Computed values

GAM gives Ta₅Ga₃ in No. 140 ((110) biaxial strain, ε = +0.8%) a mean density of states in a window of roughly ±0.4 eV centred on EF of 0.603 states/eV per atom. PBEsol predicts that FePt6Ag in I4/mmm has a mean density of states in a window of roughly ±0.4 eV centred on EF of 1.017 states/eV per atom and a largest on-site spin moment of 3.172 Bohr magnetons. OFR2 predicts that Sc₄Rh₈Zn₂InGa in No. 139 has a mean density of states in a window of roughly ±0.4 eV centred on EF of 0.333 states/eV per atom. HSE06 gives CrNi3 in I4/mmm a mean density of states in a window of roughly ±0.4 eV centred on EF of 0.427 states/eV per atom, a spin polarisation in the vicinity of the Fermi level of -32.53 % and a largest on-site spin moment of 3.621 Bohr magnetons. r2SCAN predicts that UCo3 in R-3m (+1.5% biaxial strain in the (0001) plane) has a mean density of states in a window of roughly ±0.4 eV centred on EF of 1.489 states/eV per atom, an energy relative to the unstrained structure of 7.736 meV atom⁻¹ and an average in-plane normal stress (+ tensile, − compressive) of 6.223 GPa. OFR2 gives Mn₃Fe₃Pd₂Ni₄ in No. 10 a mean density of states in a window of roughly ±0.4 eV centred on EF of 0.683 states/eV per atom, a spin polarisation in the vicinity of the Fermi level of -36.97 % and a largest on-site spin moment of 3.574 Bohr magnetons. PBEsol gives La2Pt8NiPd in P6/mmm (+2% biaxial strain in the (10-10) plane, other dimensions held) a mean density of states in a window of roughly ±0.4 eV centred on EF of 0.762 states/eV per atom, an energy relative to the unstrained structure of 18.83 meV atom⁻¹ and an average in-plane normal stress (+ tensile, − compressive) of 7.949 GPa. PBEsol predicts that VNi₆Ge₆ in No. 191 has a mean density of states in a window of roughly ±0.4 eV centred on EF of 0.580 states/eV per atom, a spin polarisation in the vicinity of the Fermi level of -10.34 %, a Voigt–Reuss–Hill shear modulus of 78.34 GPa, a polycrystalline Young's modulus (Hill) of 203.7 GPa, a c11 of 248.4 GPa and a c12 of 116.0 GPa. r2SCAN gives Cr6AgSe8 in R-3 a mean density of states in a window of roughly ±0.4 eV centred on EF of 0.566 states/eV per atom, a Voigt–Reuss–Hill shear modulus of 18.24 GPa, a polycrystalline Young's modulus (Hill) of 49.68 GPa, a c11 of 75.67 GPa, a c12 of 37.97 GPa and a c13 of 43.39 GPa. WC predicts that Ag₃AsO₄ in No. 218 has a mean density of states in a window of roughly ±0.4 eV centred on EF of 0.305 states/eV per atom. LDA gives Cd3Zn3SeTe5 in P2/m a mean density of states in a window of roughly ±0.4 eV centred on EF of 0.375 states/eV per atom. PBEsol predicts that Ca₂Ag₇AuP₄ in No. 6 (under biaxial strain of +2.4% in the (001) plane, other dimensions fixed) has a mean density of states in a window of roughly ±0.4 eV centred on EF of 0.178 states/eV per atom, an energy relative to the unstrained structure of 12.72 meV atom⁻¹ and an average in-plane normal stress (+ tensile, − compressive) of 4.548 GPa.